Computed values

| Crystal | Space group | System | Functional | Remark | Result |
|---|---|---|---|---|---|
| Ni<sub>2</sub>AuSn<sub>2</sub> | P3m1, No. 156 | - | PET-OMat-S (machine-learned potential) | - | lowest zone-center optical phonon frequency (negative if imaginary) 59.81 cm^-1 |
| HgBe<sub>2</sub>Te<sub>3</sub> | Imm2, No. 44 | - | PBEsol | - | bulk modulus B<sub>0</sub> 53 GPa |
| SrCuS<sub>2</sub> | Cmcm, No. 63 | - | r²SCAN | - | mean atomic volume 23.1 Å^3/atom |
| HfGeN<sub>2</sub>O | Cc, No. 9 | - | HSE06 | - | a-axis length 10.17 Å; cell length b 6.168 Å; lattice parameter c 5.409 Å; mass per unit volume 5.776 g/cm3; mean nearest-neighbor separation 1.818 Å; cell angle beta (conventional cell) 90.42 degrees |
| Na5NpO6 | C2/m | +2.25% biaxial strain in the (100) plane, other dimensions held | PBEsol | - | lowest zone-center optical phonon frequency (negative if imaginary) 47.60 cm^-1; one-third of the trace of the high-frequency dielectric tensor 3.351; polarization-averaged long-wavelength refractive index 1.831 |
| Ga<sub>5</sub>N<sub>2</sub>P<sub>2</sub>As | C2, No. 5 | C2 atomic arrangement | PBEsol | doubtful: it relaxed to a cell whose proportions differ from the given one's by over 8% | directionally averaged hole effective mass (harmonic mean) 0.158 m_0; relative energy E<sub>rel</sub> (reference: Imm2 ordering) -2.066 meV per atom |
| Ba<sub>3</sub>GeS<sub>4</sub> | P4/mmm, No. 123 | - | DD-PBE0 | - | theoretical VBM–CBM gap 1.98 eV |
| MnPtCoAl | F-43m, No. 216 | - | r²SCAN | - | theoretical VBM–CBM gap 0.00 eV |